Crystal  Space group  Case  Theory  dNN(Hf) at the dislocation core [Å]  Löwdin Q(Hf), core site [e]  Lowest-energy site to core center distance [Å]  Percentage excess in Voronoi volume at its preferred site in the pristine core [%]
cubic elemental tantalum  Im-3m, No. 229  Ta-site Hf at an edge dislocation with b ∥ ⟨100⟩, ⟨100⟩(011) slip system, dislocation line along ⟨011⟩, one defect every 9.3 Å along the dislocation  GGA-PBEsol  2.71  0.12  1.5  23.6